Calculated properties

1. Sc5NCl8 [C2/m]: r2SCAN (remark: has imaginary modes; may be too low, without LO-TO splitting) maximum phonon frequency 511 1/cm
2. AgBi2RuO8 [Cmmm]: r2SCAN (remark: may be too low, without LO-TO splitting) maximum phonon frequency 670 1/cm
3. rhombohedral yttrium oxyfluoride: r2SCAN maximum phonon frequency 601 1/cm, highest LO phonon frequency at Γ 601 1/cm, phonon band center 302 1/cm, Debye temperature from the first moment of the phonon density of states 580 K, largest gap in the phonon spectrum 0 1/cm, vibrational energy at 0 K 56.2 meV per atom
4. barium pyroborate (Ba2B2O5) [P2_1/c]: r2SCAN maximum phonon frequency 1471 1/cm, highest LO phonon frequency at Γ 1471 1/cm, phonon band center 470 1/cm, Debye temperature from the first moment of the phonon density of states 901 K, largest gap in the phonon spectrum 219 1/cm, vibrational energy at 0 K 87.4 meV per atom
5. boron monoselenide (BSe) [R-3m]: r²SCAN+rVV10 maximum phonon frequency 1042 1/cm, phonon band center 409 1/cm, Debye temperature from the first moment of the phonon density of states 784 K, largest gap in the phonon spectrum 299 1/cm, vibrational energy at 0 K 76.0 meV per atom, mass-specific isochoric heat capacity at 298 K 0.397 kJ/(kg K)
6. ZrTiS4 [P2/m]: r²SCAN+rVV10 maximum phonon frequency 375 1/cm, highest LO phonon frequency at Γ 371 1/cm, phonon band center 224 1/cm, Debye temperature from the first moment of the phonon density of states 429 K, largest gap in the phonon spectrum 0 1/cm, vibrational energy at 0 K 41.6 meV per atom
7. Hf4Co7Ge6 [Im-3m]: r2SCAN maximum phonon frequency 322 1/cm, phonon band center 188 1/cm, Debye temperature from the first moment of the phonon density of states 361 K, largest gap in the phonon spectrum 0 1/cm, vibrational energy at 0 K 35.0 meV per atom, mass-specific isochoric heat capacity at 298 K 0.252 kJ/(kg K)
8. MgPt(BO3)2 [R-3]: r2SCAN maximum phonon frequency 1382 1/cm, highest LO phonon frequency at Γ 1382 1/cm, phonon band center 568 1/cm, Debye temperature from the first moment of the phonon density of states 1089 K, largest gap in the phonon spectrum 276 1/cm, vibrational energy at 0 K 105.6 meV per atom
9. silver indium telluride (AgInTe2) [P-4m2]: r²SCAN+rVV10 (remark: may be too low, without LO-TO splitting) maximum phonon frequency 188 1/cm
10. pyrochlore Lu2Ru2O7: r2SCAN (remark: may be too low, without LO-TO splitting) maximum phonon frequency 737 1/cm
11. melilite-type Eu2MgSi2O7: r2SCAN (remark: may be too low, without LO-TO splitting) maximum phonon frequency 1046 1/cm
12. lithiophilite (lithium manganese phosphate): r²SCAN+U maximum phonon frequency 1161 1/cm, highest LO phonon frequency at Γ 1161 1/cm, phonon band center 448 1/cm, Debye temperature from the first moment of the phonon density of states 859 K, largest gap in the phonon spectrum 295 1/cm, vibrational energy at 0 K 83.3 meV per atom